OFR2 gives Pt3Te8 in R-3 a calculated bandgap of 0.0 eV. HSE06 hybrid DFT gives neutral S on the Cd site (S_Cd) (site 5 of 6) in ordered CdS0.875Se0.125 in Pmm2 (32-atom cell) a calculated widest band gap in the vicinity of the Fermi level of 1.617 eV and a calculated energy gap between occupied and unoccupied states of 1.617 eV. HSE06 hybrid DFT gives a 2D sheet of InSb2S4F a lattice constant a of 3.837 Å, a lattice parameter b of 16.72 Å and a vertical height h between the lowest and highest atoms of 4.963 Å. r2SCAN meta-GGA predicts that a 2D sheet of InSb3S6 in Cmc2_1 (2 layers) has a calculated bandgap of 1.7 eV. GGA-PBEsol predicts that a (110) film of Zr5NO2 (about 10 Å thick (on the ordered crystal's own axes), with Se for the outermost O) has a calculated bandgap of 0.0 eV. HSE06 hybrid DFT predicts that the neutral La self-interstitial (La_i) in La2AgAl7 in P-4m2 (30-atom cell) has a density of states within about 0.4 eV of the Fermi energy of 0.349 states/eV per atom. r2SCAN meta-GGA gives neutral interstitial O (O_i) in ScIn2Ga2N5 in R3m (30-atom cell) a largest host-atom relaxation distance of 0.519 Å. r2SCAN meta-GGA predicts that TiTaMoRh in F-43m has a lattice constant a of 6.299 Å, a density of 11.37 g cm⁻³, a mean NN distance of 2.728 Å and a minimum interatomic distance of 2.728 Å. r2SCAN+D3(BJ) gives a 2D sheet of Hf2Ti2Se7Te in Pm (2 layers) a mean NN distance of 2.601 Å, a vertical height h between the lowest and highest atoms of 9.701 Å and a mean interlayer distance of 6.252 Å. r2SCAN meta-GGA gives Sc3SeTeS in C2/c an enthalpy of formation of -1.7 eV atom⁻¹. DFT-LDA gives the (0001) face of Pd3Ni in P6_3/mmc (6.6 Å film) (remark: doubtful: it includes the strain energy of another functional's geometry) a surface formation energy of 2.0 J m-2. HSE06+D3 predicts that a 2D sheet of NbPo2H in R3m (2 layers) has a calculated bandgap of 1.3 eV.